First-principles data

- Mn6RuPdN2 (P4/mmm): DFT-PBEsol (remark: doubtful: it includes the strain energy of another functional's geometry) formation enthalpy -0.26 eV atom⁻¹
- ordered Cd0.5Zn0.5S (P3m1), +1% (0001) biaxial strain, out-of-plane dimension fixed: HSE06@PBE calculated band gap 2.34 eV
- BiAsSe2Te, 2D sheet: DFT-PBE average in-plane Young's modulus Y_2D 56.69 N/m
- WMo6C7 (Cm), +2% (100) biaxial strain: DFT-PBE largest W–ligand distance in the first coordination shell 2.243 angstrom, lattice strain Δd/d_0 of the (100) planes -1.018 %